Calculated properties

Formula, System, Theory, Remark, Interatomic distance from C averaged over its first nearest neighbors (1NN) [Å], Displacement of the C atom from its ideal lattice site [Å], Average bond length of the replaced host atom before doping [Å]
InSb (F-43m) at a substitutional C doping level of 9.0×10²⁰ cm⁻³ (Sb-site dopant fraction x = 6.25%), "neutral dopant in a periodic supercell, lattice parameters fixed at undoped r2SCAN+rVV10 values, -43m site symmetry", r²SCAN, not checked against measurements, 2.264, 0.00, 2.824